| Compound | Symmetry | Case | Method | Remark | E_f [eV] |
|---|---|---|---|---|---|
| Sr2ZnGa4Al3 | P-4m2 | neutral Al vacancy (5-fold site), 30-atom cell, from the pure elements | optPBE-vdW | doubtful: it includes the strain energy of another functional's geometry | 0.67 |
| trigonal Mg2HgZnS4 | P3m1 | neutral missing S atom (VS) (next to 1 Hg and 3 Zn), 32-atom cell, from the pure elements | r2SCAN+rVV10 | - | 2.48 |
| trigonal Mo3S5Se | P3m1 | neutral S antisite on the Se site (SSe), 36-atom cell, from the pure elements | TM | doubtful: it includes the strain energy of another functional's geometry | -0.44 |
| Ca2PtPd3Si4 | P-4m2 | neutral Pt-on-Pd antisite (5-fold site), 40-atom cell, from the pure elements | PBEsol | - | -0.59 |
| cubic CmPd3 | Pm-3m | neutral missing Pd atom (VPd), 32-atom cell, Cm-rich | PBEsol | - | 0.49 |
| NiAgAl3 | P3m1 | neutral Ag vacancy, 45-atom cell, from the pure elements | MACE-MPA-0 (machine-learned potential) | - | 0.48 |
| In5Al3Sb8 | Cm | neutral Sb vacancy (site 6 of 8), 48-atom cell, from the pure elements | LDA | doubtful: it includes the strain energy of another functional's geometry | 2.50 |
| TiNbSi2As2 | P4mm | neutral As vacancy (next to 4 As, 4 Nb and 1 Ti), 24-atom cell, from the pure elements | PBEsol+SOC | - | 3.21 |
| Sn2Si6C7Ge | Cm | neutral Sn vacancy (site 2 of 2), 32-atom cell, from the pure elements | r2SCAN+SOC | doubtful: it includes the strain energy of another functional's geometry | 3.81 |
| trigonal Zr3TiSeTe7 | P3m1 | neutral Ti antisite on the Te site (TiTe) (site 2 of 7), 36-atom cell, from the pure elements | rVV10 | - | 3.56 |
| MgSc2Br6 | C2/m | neutral Sc interstitial, 27-atom cell, from the pure elements | LDA | doubtful: it includes the strain energy of another functional's geometry | 1.32 |
| MgHfRh4Zn2 | P4/mmm | neutral Rh-on-Mg antisite, 32-atom cell, from the pure elements | PBEsol | - | 1.80 |
| tetragonal W3MoCu2Al10 | P4/mmm | neutral missing W atom (VW) (next to 8 Al and 4 Cu), 32-atom cell, from the pure elements | HSE06 | doubtful: it includes the strain energy of another functional's geometry | 2.11 |
| BaIr4Ge6 | I-42m | neutral Ge vacancy (site 1 of 2), 33-atom cell, from the pure elements | r2SCAN+SOC | doubtful: it includes the strain energy of another functional's geometry | 0.86 |
| monoclinic MgLu2TiO6 | P21/c | neutral missing Ti atom (VTi), 40-atom cell, from the pure elements | LDA | doubtful: it includes the strain energy of another functional's geometry | 16.09 |
| cubic V6RuPd | Pm-3 | neutral vanadium antisite on the Ru site, 32-atom cell, from the pure elements | PBEsol | - | 0.95 |